{"compound": "Sc2SbS", "space_group": "R3m", "system": "(11-20) surface, 9.3 Å film", "method": "r2SCAN+SOC", "surface energy [J m⁻²]": 0.96}
{"compound": "AgGeAsO5", "space_group": "C2/c", "system": "neutral As antisite on the Ge site (AsGe), 32-atom cell", "method": "hybrid DFT (HSE06)", "calculated E_LUMO − E_HOMO [eV]": 0.000}
{"compound": "Y3PdCu2", "space_group": "P4/mmm", "method": "hybrid DFT (HSE06)", "density of states within about 0.2 eV of the Fermi energy [states/eV per atom]": 0.635}
{"compound": "ScTaGa", "space_group": "P4/nmm", "method": "rev-vdW-DF2", "remark": "doubtful: it includes the strain energy of another functional's geometry", "formation energy [eV per atom]": -0.38}
{"compound": "CrSb3S8", "space_group": "R-3m", "method": "DFT (r2SCAN)", "magnetic moment [Bohr magnetons per atom]": 0.16}
{"compound": "CoNi2(001) slab", "space_group": "I4_1/amd", "system": "5.2 Å film", "method": "DFT (r2SCAN)", "remark": "doubtful: the k-mesh, or the interpolation on it, may be too coarse", "density of states within about 0.2 eV of the Fermi energy [states/eV per atom]": 1.074}
{"compound": "PtNi3Si5", "space_group": "P3m1", "system": "In substituting for Si (site 5 of 5), 1 in 20", "method": "DFT (r2SCAN)", "a-axis lattice constant [Å]": 3.788, "cell parameter along the c axis [Å]": 9.879, "mean dopant–neighbour distance over the 4 closest atoms [Å]": 2.454, "per-atom volume change ΔV/V_0 [%]": 2.206}
{"compound": "AuCrTe2(10-10) slab", "space_group": "R-3m", "system": "6.8 Å film", "method": "DFT-PBEsol", "workfunction [eV]": 4.70}
{"compound": "In5AlN4As2", "space_group": "P3m1", "system": "Sn substituting for In (site 1 of 5), 1 in 15", "method": "DFT (LDA)", "remark": "doubtful: it includes the strain energy of another functional's geometry", "substitutional energy [eV]": 0.43}
{"compound": "NbFeIrAl(110) slab", "space_group": "F-43m", "system": "8.6 Å film", "method": "HISS", "remark": "doubtful: it includes the strain energy of another functional's geometry", "surface energy [J m⁻²]": 1.53}
{"compound": "NbMnIrAl", "space_group": "F-43m", "system": "Ga atom occupying an Al lattice site (GaAl), 25% Ga", "method": "DFT (r2SCAN)", "remark": "doubtful: the average over energy may be far from the value at the Fermi level itself, and can even change the other way", "density of states within about 0.4 eV of the Fermi energy [states/eV per atom]": 0.133}
{"compound": "Pd5Cu2Sb(100) slab", "space_group": "I4/mmm", "system": "10.1 Å film", "method": "DFT (r2SCAN)", "surface energy [J m⁻²]": 1.48}